Simulation summary

CuMn14Se14At (I-4) by DFT (r2SCAN) => ΔHf -0.85 eV/atom
Co3Mn2Sb2 (R3m) by DFT (r2SCAN) => atomic volume 14.5 A^3/atom